DFT results

[HSE06 ΔSCF on r2SCAN geometries] low-density a-InGaZnO4 (ρ = 4.75 g/cm³), Ga atom (neighbours O at 1.79, 1.81, 1.84 and 1.84 Å; nearest metal In at 2.97 Å; 2.38 Å from the defect) at interstitial H (charge +1; as a hydroxyl; nearest metals Ga at 2.4 Å, Zn at 2.6 Å, Ga at 3.2 Å, In at 3.2 Å and Ga at 3.4 Å) (remark: not checked against measurements; a learned potential made the glass; includes a lasting rearrangement of the glass; without the cell's charged background, about 0.2 eV higher per unit of positive charge): Ga 2p binding energy relative to the average for gallium in the defect-free film = -0.19 eV
[DD-PBE0 on HSE06 geometries] monoclinic HfO2 (space group P21/c), Mo at an interstitial site, charge +1, spin 1/2, about C1 symmetry, nucleus: Hf with 7 O at 2.10 to 2.26 Å, 2.85 Å from the atom with the most spin: net spin within the atom's Voronoi cell = 0.006 electrons